Computed values

formula & space group & theory & result \\
\hline
Hf2CuAl3 & R-3m & r²SCAN & density 8.48 g/cm³; energy above competing phases -25 meV/atom; cohesive energy 5.10 eV/atom; states at Fermi level 0.58 per eV per atom \\
Lu2Te5O13 & P-1 & r2SCAN+D4 & density 6.71 g/cm³; energy above competing phases -2 meV/atom \\